When the (100) surface of Sr₂Cu₂Zn in No. 71 (4.2 Å film) is calculated with r2SCAN (remark: doubtful), the electronic density of states near the Fermi level (within about 0.2 eV) is 0.489 states/eV per atom.
We ran PBEsol on the (110) surface of ordered PdIn₀.₅Al₀.₅ in No. 123 (13.0 Å film) (remark: doubtful) and found that its electronic density of states near the Fermi level (within about 0.2 eV) is 0.360 states/eV per atom.
When Hf4ZrC2N3 in I4mm is calculated with HISS, the electronic density of states near the Fermi level (within about 0.2 eV) is 0.194 states/eV per atom.
When Y2PdGe2 in P4/mbm is calculated with PBEsol, the electronic density of states near the Fermi level (within about 0.2 eV) is 0.605 states/eV per atom, the modulus of rigidity (Hill average) is 48.24 GPa, the E_Hill is 124.9 GPa, the elastic tensor component C11 is 126.7 GPa, the elastic tensor component C12 is 83.76 GPa and the elastic tensor component C13 is 83.05 GPa.